an intermediate of the gas-phase ligand exchange WH(O)Cl3 + BH3 → WH2(O)Cl2 + BH2Cl, singlet, with both the old and the new bonds by ωB97M-V//ωB97X-D3(BJ) (remark: not checked against measurements) => enthalpy at 298 K relative to the separated reactants -65.7 kJ/mol
a-GaZnO (Ga:Zn = 1:1), O atom (neighbours Ga at 1.92 Å (which has 4 O), Zn at 2.00 Å (4 O), Zn at 2.01 Å (4 O), Zn at 2.15 Å (4 O); 3.04 Å from the defect) at an O vacancy (charge 0; the missing O was bonded to 2 Ga and 1 Zn; nearest metals Ga at 1.7 Å, Zn at 1.9 Å, Ga at 2.9 Å, Ga at 3.0 Å and Ga at 3.6 Å), broadening width 1 eV, energies corrected to reproduce the experimental peak in ZnO by LAK with a full core hole on r2SCAN geometries (remark: not checked against measurements; a learned potential made the glass; includes a lasting rearrangement of the glass) => peak cross-section of the O K-edge absorption (1st of 3 peaks) 1.17 Mb, peak cross-section of the O K-edge absorption (2nd of 3 peaks) 1.12 Mb, peak cross-section of the O K-edge absorption (3rd of 3 peaks) 0.45 Mb
amorphous InGaZnO4 (cooled at 3 K/ps), Zn atom (bonded to 4 O; 3.39 Å from the defect) at an O vacancy with one H 2.2 Å away (charge -1; as H on metal; the missing O was bonded to 1 In, 1 Ga and 2 Zn; the metals nearest to the vacant site are Ga at 1.7 Å, Zn at 1.8 Å, Zn at 2.3 Å, In at 2.4 Å and Zn at 2.9 Å) by HSE06 on r2SCAN geometries (remark: such values missed their lab check; a learned potential made the glass; metals trap two of the electrons, and in HSE06 such forms are almost never as stable as charge +1) => quadrupole coupling C_Q of ⁶⁷Zn -25.8 MHz
the aqueous conversion of [Sn(NH2OH)(H2O)4]²⁺ (roughly square pyramidal, singlet, ligand bound by 1 O on N, protonated at amine N) to [Sn(NH2OH)(H2O)5]²⁺ (pentagonal pyramidal, singlet, ligand bound by 1 O on N, protonated at amine N), balanced by liquid water; ligand, in any protonation state: hydroxylamine by ωB97M-V/SMD//B3LYP-D4 with no outer waters (remark: not checked against measurements) => standard Gibbs energy change at 25 °C 6.3 kJ/mol
cubic GaAl₃P₄ in #215, point defect Pt_Al, alloy with ordered site occupancies, growth conditions best suited to forming the defect, μ_Pt − μ_Pt(elemental) = -1.29 eV, μ_Al − μ_Al(elemental) = -0.95 eV by r2SCAN with HSE06 band edges (remark: the defect may not keep this charge in a larger cell; an unsure finite-size correction; not checked against measurements) => formation energy with Fermi level at valence band top (charge +3) 2.38 eV
reaction WH2Cp2* + O* → WH2(Cp)* + cyclo[CH(O)CHCHCHCH]* on W(110) by rev-vdW-DF2 (remark: the saddle is only one stage's, and another may be higher; a lower path, on which other bonds change too, may exist; DFT didn't follow the whole path) => W-C distance in the transition state (breaking bond) 2.52 Å, C-O distance in the transition state (forming bond) 1.53 Å, magnitude of the transition state's imaginary frequency (rigid slab) 71 cm-1, net Bader charge on the adsorbate in the transition state -1.92 e, zero-point correction to the forward barrier 0.02 eV
[Fe(C₂H₈N₂)(OH)(H₂O)₃]⁺ in aqueous solution, distorted octahedral, quintet, ligand bound by 2 amine N; ligand, in any protonation state: ethylenediamine by ωB97M-V/SMD//B3LYP-D4 with no outer waters => Wiberg bond order from Fe to the ligand's amine N 0.18, Wiberg bond order from Fe to hydroxide 0.36, lowest Wiberg bond order from Fe to water 0.11, highest Wiberg bond order from Fe to water 0.12
rutile GeO₂, point defect Alᵢ, in the q = +3 charge state by HSE06 (partly with r2SCAN force constants) + T-matrix (remark: not checked against measurements; the defect's scattering is probably a little low; a charged defect's resonance can depend on the cell's size) => lowest resonant phonon-scattering frequency (sharp or broad, from the scattering phase shifts) 3.7 THz
amorphous HfO₂ with 6.7 F atoms/nm², surface Hf atom (bonded to 3 O and 3 F, and to As of the adsorbate; 2.7 Å below the adsorbate-free surface's top heavy atom) beside intact adsorbed AsH3, adsorbate coverage of 0.84 per nm² by HSE06 ΔSCF on r2SCAN+rVV10 geometries (remark: its lab check passed, but had no case like this; one small patch, and a learned potential made the glass; the surface is metastable, as it has a lower form; a bond of the surface opens; less sure for a transition metal in a compound) => core-level Hf 4f7/2 binding-energy shift (relative to the substrate's own line) 0.63 eV
Ba,Mo-codoped polar orthorhombic ZrO₂ (Pca2₁) with 3.12% Ba and 3.12% Mo on the cation sites, zero pressure, one Zr₃₀BaMoO₆₄ SQS by r2SCAN+rVV10 => mean Bader charge of Ba 1.54 e, mean Bader charge of Zr 2.69 e, mean Bader charge of Mo 2.84 e, mean Bader charge of O -1.33 e
a-GaZnO (Ga:Zn = 5:1), no defects introduced by r2SCAN with semicore states (remark: such values missed their lab check; a learned potential made the glass) => mean size of the quadrupole coupling C_Q of ¹⁷O (mean over 8 quenched samples) 4.96 MHz, mean size of the quadrupole coupling C_Q of ¹⁷O (lowest of 8 quenched samples) 4.78 MHz, mean size of the quadrupole coupling C_Q of ¹⁷O (highest of 8 quenched samples) 5.24 MHz, scatter (1σ) of the mean size of the quadrupole coupling C_Q of ¹⁷O (over 8 quenched samples) 0.17 MHz, mean size of the quadrupole coupling C_Q of ⁶⁷Zn (mean over 8 quenched samples) 21.6 MHz, mean size of the quadrupole coupling C_Q of ⁶⁷Zn (lowest of 8 quenched samples) 18.4 MHz
HfZrO₄ in #7, point defect Ti_Hf, spin-polarized, total moment 0 μB at charge state 0 and 1 μB at charge state -1 by DFT-r2SCAN (remark: such energies were too low in their lab check) => vertical emission energy if radiative (electron capture at charge 0) 0.29 eV, vertical photoionization energy (electron release from charge -1) 2.12 eV
a-InZnO (In:Zn = 1:3), O atom (bonded to 2 In and 2 Zn; 3.92 Å from the defect) at an O vacancy holding one H (charge -1; as H on metal; the missing O was bonded to 3 In and 1 Zn; nearest metals In at 1.6 Å, In at 2.0 Å, Zn at 2.3 Å, In at 2.7 Å and In at 3.6 Å) by LAK on r2SCAN geometries (remark: such values missed their lab check; a learned potential made the glass; it may ionize in a larger cell; metals trap two of the electrons, and in HSE06 such forms are almost never as stable as charge +1) => quadrupole coupling C_Q of ¹⁷O -1.49 MHz
amorphous In-Ga oxide (In:Ga = 1:2), O atom (bonded to 1 In and 3 Ga; 3.11 Å from the defect) at an O vacancy holding two H (charge +2; as one H on metal and a hydroxyl; the missing O was bonded to 3 Ga; nearest metals Ga at 1.8 Å, Ga at 2.3 Å, Ga at 2.7 Å, Ga at 3.0 Å and Ga at 3.0 Å) by DFT-r2SCAN (remark: such values missed their lab check; a learned potential made the glass; the sign means little, as η is near 1) => quadrupole coupling C_Q of ¹⁷O -3.20 MHz, field-gradient asymmetry η 0.96
4H-SiC in #186, nearest-neighbor Si_C–Si_C pair, 4H polytype, charge +2, on the C site with 4 Si at 1.88 to 1.90 Å, atom: Si with 3 C at 1.84 to 1.88 Å and 1 Si at 2.34 Å, bonded to the defect's own Si by r2SCAN ΔSCF (remark: such values missed their lab check; the frozen core may make Si's shifts 10 to 20% too large) => core-level Si 2p binding-energy shift (relative to the same site in the perfect crystal) 0.72 eV, core-level Si 2p binding-energy shift (relative to the mean over Si's sites in the perfect crystal) 0.70 eV, initial-state part of the Si 2p shift (relative to the same site in the perfect crystal) 1.02 eV, final-state (screening) part of the Si 2p shift (relative to the same site in the perfect crystal) -0.30 eV
tetragonal Ti₂N in #136, point defect Heᵢ, lowest-energy site without ZPE, He coordinated by 4 Ti and 1 N by DFT-r2SCAN => Bader charge of He -0.17 e, Bader volume of He 4.5 Å³
bixbyite In2O3 in Ia-3, S on O's site, charge 0, C1 symmetry, local vibrational mode: the only one, mainly a stretch of In-S, in a phonon gap by DFT-r2SCAN (remark: its lab check passed, but had no case like this; may lie within the host's longitudinal optical band) => harmonic wavenumber 274 cm-1, harmonic wavenumber (³⁴S in place of ³²S at the defect's S) 273 cm-1
metathesis reaction WH₂(O)F₂ + BH₃ → WH₃(O)F + BH₂F in the gas phase by CCSD(T)//ωB97X-D3(BJ) (remark: not checked against measurements; its basis overbinds saddles with such heavy atoms, so the barrier is probably too low) => transition-state enthalpy at 298 K (relative to the separated reactants, singlet path, step 2 of 2) -95.4 kJ/mol
elementary step SiH₃Cl* → SiH₂Cl* + H* on NiSi(111) (Ni/Si termination) precovered with 1.9 cyclopentadienyl (Cp) per nm², cell cross-section 1.54 nm^2 by r2SCAN+rVV10//rev-vdW-DF2 (remark: not checked against measurements; an adsorbed state may be short-lived) => reaction energy (each species adsorbed separately) -1.22 eV
diamond (C), nearest-neighbor Al_C–N_C pair, charge -1, spin 1/2, about Cs symmetry, nucleus: N with 2 C at 1.41 Å and 1 Al at 1.71 Å, part of the defect, 1.99 Å from the atom with the most spin by DFT-HSE06 => principal ¹⁴N hyperfine value (smallest in size) 103 MHz, principal ¹⁴N hyperfine value (middle in size) 103 MHz, principal ¹⁴N hyperfine value (largest in size) 137 MHz, core-polarization part of the isotropic ¹⁴N hyperfine coupling -9.64 MHz
bilayer of α-In2Se3-type Al2Te3 (fourfold side down) sliding from AbBcA BcCaB to AbBcA CaAbC stacking, stacking order: bottom → top, anions: uppercase by rev-vdW-DF2 (remark: not checked against measurements; rough, as the gap is nearly or fully closed; sensitive to the choice of valence shells; a change to the β form may be easier than sliding) => sliding barrier (out of AbBcA BcCaB stacking) 25.78 meV per unit cell, sliding barrier per area (out of AbBcA BcCaB stacking) 1.776 meV/Å², sliding barrier (out of AbBcA CaAbC stacking) 16.61 meV per unit cell
rearranged form of amorphous Si₃N₄ with F and NH, after adsorbing 5.2 HF per nm², removal of one surface atom as SiF4(g), 1.16 nm^2 surface supercell by rev-vdW-DF2//r2SCAN+rVV10 (remark: not checked against measurements; a rebuilt layer, which a real surface needn't reach; an upper bound; one patch of a glass that a learned potential made) => removal energy (at the easiest site found, with any ligands taken from the surface) 2.98 eV
Si₀.₅Ge₀.₅(100), with OH on each dimer's Si and H on its Ge, on alternate sides of the row, band of the torsion of CH3 bonded to N (mixed with the skeletal bend at Hf bonded to three N and O; 2 modes per cell) at the reacting site after the step O-H* + Hf(NMe2)4 → O-Hf(NMe2)3* + HNMe2, supercell cross-section 1.2 nm² by rev-vdW-DF2 (remark: one random arrangement of the alloy; the product may have lower forms) => harmonic wavenumber (intensity-weighted mean) 293 cm-1
a-InGaO (In:Ga = 1:5), O atom (bonded to 1 In and 2 Ga; 3.82 Å from the defect) at interstitial H (charge +1; as a hydroxyl; nearest metals Ga at 2.4 Å, Ga at 2.5 Å, Ga at 2.9 Å, In at 3.0 Å and Ga at 3.1 Å) by DFT-r2SCAN (remark: not checked against measurements; a learned potential made the glass; includes a lasting rearrangement of the glass; without the cell's charged background, about 0.2 eV higher per unit of positive charge; with the core hole its sign may differ) => initial-state O 1s binding-energy shift (relative to its element's mean in the defect-free film) -0.22 eV, initial-state O 1s binding-energy shift (relative to the same atom without the defect) 0.01 eV
a-GaZnO (Ga:Zn = 1:2), O atom (bonded to 2 Ga and 1 Zn; 3.43 Å from the defect) at interstitial H (charge -1; as a hydroxyl; nearest metals Zn at 2.4 Å, Zn at 2.6 Å, Zn at 2.6 Å, Zn at 2.6 Å and Zn at 2.7 Å) by DFT-r2SCAN (remark: not checked against measurements; a learned potential made the glass; metals trap two of the electrons, and in HSE06 such forms are almost never as stable as charge +1; includes a lasting rearrangement of the glass; without the cell's charged background, about 0.2 eV higher per unit of positive charge; with the core hole its sign may differ) => initial-state O 1s binding-energy shift (relative to its element's mean in the defect-free film) 0.04 eV, initial-state O 1s binding-energy shift (relative to the same atom without the defect) 0.06 eV
ZnO(101̄0) (wurtzite, clean surface), O atom (bonded to H and C, and to Zn of the surface; donating an H bond to O) of intact adsorbed MeOH, adsorbate coverage of 0.75 per nm² by r2SCAN on r2SCAN+rVV10 geometries => Bader charge of O (ground state) -1.24 e, Bader charge of O (with the core hole, counting its charge) -0.76 e, adsorbate's gain of Bader electrons with the core hole (which overstates the charge transfer) 0.22
Si vacancy near the SiO₂/4H-SiC(11̄00) interface, in 4H-SiC, 3.7 Å from interface 1, site coordinated by 4 C by HISS (remark: one site in one model; the defect moves or rebonds away from this site; the same calculation in HSE06 missed its lab check) => effective correlation energy U (charge +1) 0.92 eV, effective correlation energy U (charge 0) -0.23 eV, effective correlation energy U (charge -1) 0.69 eV
hexagonal Pd₂Si in #189, point defect La_Si, lowest of the nonequivalent sites, elemental-reference or zero-vacancy-energy bounds for the rich limits, equilibrium with other compounds disregarded by PBEsol on r2SCAN geometries (remark: not checked against measurements) => solution energy (Pd-rich, La from bulk La) -1.01 eV, solution energy (Si-rich, La from bulk La) 1.28 eV
atomic I adsorbed on Co/Si-terminated CoSi(100) precovered with 3.2 Me-amd per nm², 1.56 nm² cell, Me-amd: N,N'-dimethylacetamidinate by r2SCAN+rVV10//rev-vdW-DF2 (remark: the same calculation in rev-vdW-DF2 missed its lab check on clean surfaces; the layer has a lower arrangement that the search missed; the slab's lower magnetic state isn't used; the clean surface's cell may differ in width) => change in adsorption energy from the clean surface (positive if weaker) 0.04 eV
monoclinic ZrO₂ in #14, nearest-neighbor Sc_Zr–V_O pair, charge +2, spin 1/2, on the O site with 3 Zr at a mean 2.09 Å, about C1 symmetry, nucleus: Zr with 7 O at 2.03 to 2.27 Å, 2.22 Å from the atom with the most spin by r2SCAN on HSE06 geometries (remark: the isotropic part is numerically unsure by about 3 MHz; the isotropic part lacks core polarization; in a test radical the isotropic part was over 25% off the all-electron value) => isotropic ⁹¹Zr hyperfine coupling a 5.88 MHz
orthorhombic IrSi in #62, point defect La_Si, Δμ_i ≤ 0 and vacancy E_f ≥ 0 as the only bounds on the rich limits, no limits from other compounds by RPBE on r2SCAN geometries (remark: not checked against measurements; may not be converged with the cell's size) => solution energy (Ir-rich, La from bulk La) 1.54 eV, solution energy (Si-rich, La from bulk La) 2.86 eV
bare Al(111), Cl atom (bonded to Al of the surface) of the adsorbed product of the step BCl3 → BCl2* + Cl*, coverage 0.91 per nm² by r2SCAN+rVV10 (remark: the product may have lower forms) => bond length Cl-Al (to the surface) 2.19 Å, height above the adsorbate-free surface's top heavy atom 2.5 Å